Within DFT (r2SCAN), an O atom (bonded to 2 In and 2 Zn; 2.78 Å from the defect) at an O vacancy (charge +2; the missing O was bonded to 1 In, 1 Ga and 2 Zn; nearest metals In at 2.4 Å, Zn at 2.4 Å, Ga at 2.6 Å, Zn at 3.0 Å and Zn at 3.2 Å) in amorphous phase of InGaZnO$_4$ (270 K/ps quench) (remark: not checked against measurements; a learned potential made the glass; without the cell's charged background, about 0.2 eV higher per unit of positive charge; with the core hole its sign may differ) is found to have an O 1s XPS binding energy shift (initial-state approximation) referenced to the mean of all O sites in the defect-free film of 0.06 eV and an initial-state ΔBE(O 1s) vs. the same atom without the defect of 0.29 eV.